Ti2MnIr2NiAl2 (P-4m2), Pt_{Ir} defect (site 1 of 2), 1 of 8 replaced by mBEEF (remark: doubtful: it includes the strain energy of another functional's geometry) => ΔE_sub -0.21 eV
AlSCl (P3m1), two-dimensional structure, 1L by vdW-DF-C09 (remark: doubtful) => electron affinity 4.11 eV
PdCuAl2 (P4/mmm), Pt substituting for Cu, 1 in 8 by HSE06 (remark: doubtful: it includes the strain energy of another functional's geometry) => ΔE_sub -1.92 eV
ScInW2O8 (P-3m1) by r2SCAN => median photon energy of the optical transitions 7.231 eV
Sr3SSe2 (P-3m1) by r2SCAN => m_e* 0.40 m_0
Zr2N2O (I4/mmm) by r2SCAN => theoretical largest spacing between adjacent energy levels near the Fermi level 2.043 eV, theoretical highest occupied to lowest unoccupied eigenvalue gap 2.043 eV
Y6MnAs2 (P-62m) by LDA => electronic density of states near the Fermi level (within about 0.2 eV) 1.082 states/eV per atom, spin polarization near the Fermi level 9.22 %, largest single-site spin moment (m_max) 1.944 μ_B
Hf4TiV2N7 (R3m) by PET-OMat-S (machine-learned potential) (remark: not the ground state) => bulk modulus B 239 GPa